r²SCAN predicts that Ti₂TaO₂N₃ (space group No. 63) has a formation energy of -2.18 eV atom⁻¹.
r²SCAN predicts that Fe3Co2Ir3 (space group R-3m) has a formation energy of -0.11 eV atom⁻¹.
r²SCAN+rVV10 gives Te₂Se (space group No. 12) a formation energy of 0.06 eV atom⁻¹.
rev-vdW-DF2 gives CsBi(CO₃)₂ (space group No. 15) a formation energy of -1.59 eV atom⁻¹.
r²SCAN gives BaPd5Sb4 (space group C2/m) a formation energy of -0.54 eV atom⁻¹.
HSE06 predicts that AlSbO4 (space group Cmm2) has a formation energy of -2.12 eV atom⁻¹.
r²SCAN+rVV10 predicts that PbLuMn₂Te₈ (space group No. 38) has a formation energy of -0.51 eV atom⁻¹.
HSE06 predicts that LiSi₂BP₄ (space group No. 82) has a formation energy of -0.26 eV atom⁻¹.
r²SCAN predicts that Mg2AlF7 (space group C2/m) has a formation energy of -3.77 eV atom⁻¹.
r²SCAN+rVV10 predicts that KHg₂NbMo₂Te₃Se₃ (space group No. 8) has a formation energy of -0.61 eV atom⁻¹.
r²SCAN gives MnSi6C5N2 (space group I-4m2) a formation energy of -0.48 eV atom⁻¹.
r²SCAN+rVV10 gives Si₃BC₃P (space group No. 160) a formation energy of -0.29 eV atom⁻¹.